Formula, Space group, System, Functional, Remark, Result
monoclinic AgLaSrSe3 (010) surface, "P2_1/m, #11", thickness t = 8.5 Å, HISS+SOC, -, theoretical minimum direct band gap 2.811 eV
orthorhombic InAg2SbSe4, "Aem2, #39", -, r2SCANh, -, theoretical E_gap 1.9 eV
trigonal Na6OTe2 (10-10) surface, "P-3m1, #164", thickness t = 11.8 Å, HSE06, -, electron affinity χ 2.9 eV
rhombohedral TaBiBa2O6, "R-3, #148", "Ni_{Bi}, substitution level 1/4", optB88-vdW, "doubtful: the moment doesn't fit the electron count, so bands are partly filled on this k-mesh", cell spin magnetic moment 2.246 μB; highest spin magnetic moment among all atomic sites 1.601 μB
BaPdIn, P-62m, "(10-10) surface, 20.1 Å film", HSE06, -, theoretical E_gap 0.0 eV
triclinic TaZr3Si4C8, "P1, #1", -, r²SCAN, -, formation enthalpy -0.2 eV per atom
monoclinic CdCu2GeS3Se, "Cm, #8", "Bi_{Cd}, substitution level 1/4", PBEsol, -, ΔE_sub 1.8 eV
hexagonal VTi6Sb2, "P-62m, #189", -, HSE06, -, DOS within ~0.4 eV of EF 0.678 states/eV per atom